Simulation summary

Calculations on a sheet of InGaSSe [R3m] (4 layers) with PBE+D3(BJ) (remark: doubtful) yield an E_vac − E_CBM of 4.8 eV.
Calculations on trigonal Zn2SSe(11-20) surface [P3m1, trigonal] (3.9 Å thick layer) with HSE06@PBE yield an E_vac − E_CBM of 2.9 eV.